First-principles data

Task: estimate the PBEsol result for PdMgCa [P4/nmm].
Answer: net spin moment 0.00 μB/atom

Task: estimate the HSE06 result for strontium yttrium tantalate [I4/m].
Answer: net spin moment 0.00 μB/atom

Task: estimate the r2SCAN result for dicalcium stannate [Pbam].
Answer: net spin moment 0.00 μB/atom

Task: estimate the r2SCAN result for TaCaLi$_3$O$_5$ [P1].
Answer: net spin moment 0.00 μB/atom

Task: estimate the r2SCAN result for TaTiScO$_6$ [C2/m].
Answer: net spin moment 0.00 μB/atom

Task: estimate the r2SCAN result for Zn$_2$NaAs$_2$H [P3m1].
Answer: net spin moment 0.00 μB/atom

Task: estimate the r2SCAN result for Cd$_2$Rh$_3$Ba [P6/mmm].
Answer: net spin moment 0.00 μB/atom

Q: What does PBEsol give for Th$_4$C$_3$P [Pm$\bar{3}$m]?
A: The net spin moment is 0.00 μB/atom.

Task: estimate the r2SCAN result for TaCuCl$_6$ [R$\bar{3}$].
Answer: net spin moment 0.00 μB/atom

Task: estimate the r²SCAN+rVV10 result for caesium tetraiodomercurate [P2$_1$/m].
Answer: net spin moment 0.00 μB/atom

Task: estimate the r2SCAN result for Ag$_3$KS$_2$ [Fd$\bar{3}$m].
Answer: net spin moment 0.00 μB/atom

Task: estimate the r2SCAN result for Ba$_2$P [Fm$\bar{3}$m].
Answer: net spin moment 0.00 μB/atom

Q: What does r2SCAN give for Al$_4$BaTe$_7$ [Pmn2$_1$]?
A: The net spin moment is 0.00 μB/atom.

Q: What does r2SCAN give for Nb$_2$Sn$_3$CdBa$_6$O$_{18}$ [I4/m]?
A: The net spin moment is 0.00 μB/atom.

Q: What does r2SCAN give for barium dichloride [P4/nmm]?
A: The net spin moment is 0.00 μB/atom.

Task: estimate the r²SCAN+rVV10 result for TaPa$_2$NaO$_8$ [C2].
Answer: net spin moment 0.00 μB/atom